Formula	Symmetry	Case	Functional	Remark	Result	experiment
PbBi2TiO6	R3	-	B3PW91	-	calculated smallest direct gap 3.980 eV	-
K3Bi3Te2SSe3	Cm	-	HISS	-	calculated smallest direct gap 1.999 eV	-
ScAlN2	R3m	(0001) in-plane biaxial strain of +3%, no out-of-plane cell relaxation	GLLB-SC	-	calculated smallest direct gap 5.344 eV	-
cubic diamond (carbon)	-	-	DD-r2SCANH	-	calculated smallest direct gap 7.241 eV	smallest direct gap 7.4 eV (diamond, 298 K)
CsRbLi2Se2	P4mm	-	DFT-HSE06	-	calculated smallest direct gap 3.293 eV	-
Li2SrTe2	P-3m1	-	evGW0@PBEsol	-	calculated smallest direct gap 4.309 eV	-
CsCa2InCl6	R3	-	DFT-HSE06	-	calculated smallest direct gap 5.002 eV	-
In2Hf2O7	C2/m	keeping the Sc2Hf2O7 lattice	DFT-r2SCAN	-	calculated smallest direct gap 3.373 eV	-
Ag2In2S3Se	C2	-	DFT-HSE06	-	calculated smallest direct gap 1.379 eV	-
Zn2Cd3Se2Te3	Imm2	at 2 GPa	DFT-HSE06	-	calculated smallest direct gap 1.595 eV	-
HfSiC2	R3m	-	DFT-HSE06	-	calculated smallest direct gap 2.108 eV	-
CdHgS2	P3m1	-	HSE12	-	calculated smallest direct gap 1.395 eV	-
InGaSTe	Pm	(001) in-plane biaxial strain of +2%, no out-of-plane cell relaxation	DFT-HSE06	-	calculated smallest direct gap 1.780 eV	-
Na4SrAs2	R-3m	-	DFT-HSE06	-	calculated smallest direct gap 1.113 eV; hole mass (harmonic mean over directions) 0.561 m_e	-
CdSe (cadmium(II) selenide)	Fm-3m	at 2 GPa	DFT-HSE06	doubtful	calculated smallest direct gap 1.986 eV	CdSe (α, P63mc) at ambient pressure: band gap 1.74 eV (298 K)
Cs2PtH6	Fm-3m	-	DFT-HSE06	-	calculated smallest direct gap 4.913 eV	-